Calculated properties

formula, symmetry, system, method, result
HgWSe2, #194, -, r2SCAN+rVV10, mass density 9.98 g/cm³; E_coh 4.07 eV per atom
PbLa2TeO8, #2, -, r2SCAN, B_0 131 GPa
CsScHf3N5, P2/m, -, r2SCAN+rVV10, formation energy -1.8 eV per atom
Si5O(AsO4)6, R-3, neutral O vacancy, LDA, change in total cell magnetization due to one vacancy 0.00 μ_B